Calculations on Cu4Cd3GeBi4 (P-43m) with PBEsol+D3(BJ) yield a density of states within about 0.4 eV of the Fermi level of 0.357 states/eV per atom. Calculations on B2S2O9 (C2) ((001)-plane biaxial strain: +0.5%) with mTASK yield an electron effective mass of 0.92 electron masses. Calculations on V3TaCs4N8 (P-4m2) (using the Cs4TaNb3N8 cell parameters) with PBEsol (remark: doubtful) yield a hole mass (harmonic mean over directions) of 0.311 m_e. Calculations on Ag6GeSO8 (I41/amd) with HSE06 yield a theoretical smallest direct gap of 0.792 eV. With PET-MAD-S 1.6 (machine-learned potential), we obtain for YWO4 (I41/a) a lowest optical phonon at the zone centre (negative if imaginary) of 78.47 cm⁻¹. With PBEsol, we obtain for Ru5Mo (Cmmm) (pressure: 1.5 GPa) a reflectance at 589 nm of 71.23 %, a refractive index at 589 nm of 3.666, an extinction coefficient at 589 nm of 5.403, a refractive index at 193 nm of 0.751 and an extinction coefficient at 193 nm of 2.597. Calculations on Ti3Se5Te (R3) (using the Hf3Se5Te cell parameters) with r2SCAN+D3(BJ) yield a theoretical smallest direct gap of 0.291 eV. With rev-vdW-DF2, we obtain for H5PCl2 (Imm2) a lowest optical phonon at the zone centre (negative if imaginary) of 26.27 cm⁻¹. Calculations on PtO2F (C2221) with r²SCAN (remark: without LO-TO splitting) yield a highest zone-center phonon of 1004 cm⁻¹. With PET-OMAD-S (machine-learned potential), we obtain for Ag2SiSSe2 (Cmc21) a bulk modulus of 54 GPa. Calculations on PtN2 (Pa-3) (-1.5% biaxial strain in the (111) plane, other dimensions held) with HSE06 yield a theoretical smallest direct gap of 3.083 eV, a hole mass (harmonic mean over directions) of 0.297 m_e, an energy relative to the unstrained cell of 10.94 meV/atom and a mean in-plane stress, positive in tension of -13.29 GPa. With PBEsol+D3(BJ), we obtain for C5H5ClIAs (P2_1/m) (pressure: 3 GPa) (remark: doubtful) an electron effective mass of 1.42 electron masses.